Simulation summary

GGA-PBEsol predicts that hexagonal Cu2Ba2PSb in P-6m2, #187 ((0001) in-plane biaxial strain of +2%) (remark: doubtful) has a DOS near EF (about ±0.2 eV) of 0.175 states/eV per atom.